Sc2PdGa (space group Pmma)
functional: r2SCAN meta-GGA
formation energy from the elements: -0.79 eV per atom